First-principles data

crystal & symmetry & functional & energy of mixing from CaMg2PAs and CaMg2SbAs in the P3m1 structure [meV/atom] \\
\hline
trigonal Ca3Mg6Sb2PAs3 & P31m, no. 157 & r2SCANh & 3.893 \\